Simulation summary

| formula | system | method | remark | X-ray absorption cross-section σ at O K-edge peak 1 of 3 [Mb] | σ<sub>abs</sub> at O K-edge peak 2 of 3 [Mb] | oxygen K-edge X-ray absorption cross section at peak 3 of 3 [Mb] |
|---|---|---|---|---|---|---|
| low-density a-InGaZnO<sub>4</sub> model with ρ = 5.24 g·cm⁻³ | O atom (neighbours Ga at 1.86 Å (which has 4 O), Ga at 1.90 Å (4 O), Zn at 2.03 Å (4 O), Zn at 2.27 Å (4 O)), undefected host, quenched structure no. 7, broadening width 1 eV, energies corrected to reproduce the experimental peak in ZnO | r2SCAN with half a core hole | not checked against measurements; a learned potential made the glass | 1.22 | 1.48 | 0.42 |